Within r2SCAN+rVV10, Pt_6 cluster on the clean TiC(100) surface (most stable isomer not lying flat on the surface) is found to have a shortest Pt-Pt bond length in the cluster of 2.63 angstrom, a minimum distance to surface C atoms of 1.94 angstrom, a cluster net charge from Bader analysis of -1.69 e, a net Hirshfeld spin moment of the cluster of 0.0 μB and an E_adh (vs. isolated cluster at its as-adsorbed geometry, positive if bound) of 16.17 eV.

Within r2SCAN+rVV10, an adsorbed Pt 2-mer on clean rutile-type TiO2(110) (energetically best arrangement flat on the substrate) (remark: depends on the slab's thickness) is found to have a shortest Pt-Pt bond length in the cluster of 2.52 angstrom, a minimum distance to surface O atoms of 2.20 angstrom, a cluster net charge from Bader analysis of 0.16 e, a net Hirshfeld spin moment of the cluster of 1.6 μB and an E_adh (vs. isolated cluster at its as-adsorbed geometry, positive if bound) of 3.59 eV.

Within r2SCAN+rVV10, Pt_6 cluster on the clean NiAl(110) surface (energetically best arrangement flat on the substrate) is found to have a shortest Pt-Pt bond length in the cluster of 2.67 angstrom, a minimum distance to surface Al atoms of 2.41 angstrom, a cluster net charge from Bader analysis of -5.68 e, a net Hirshfeld spin moment of the cluster of 0.0 μB and an E_adh (vs. isolated cluster at its as-adsorbed geometry, positive if bound) of 20.35 eV.

Within r2SCAN+rVV10, Pt_3 cluster on the clean InP(110) surface (lowest-energy motif found, surface reactions not excluded) (remark: may include a change of the surface itself; an atom lies within the surface; it reacts with the surface, and a lower structure may well be missing) is found to have a shortest Pt-Pt bond length in the cluster of 2.70 angstrom, a minimum distance to surface P atoms of 2.29 angstrom, a cluster net charge from Bader analysis of -1.31 e, a net Hirshfeld spin moment of the cluster of 0.0 μB and an E_adh (vs. isolated cluster at its as-adsorbed geometry, positive if bound) of 13.65 eV.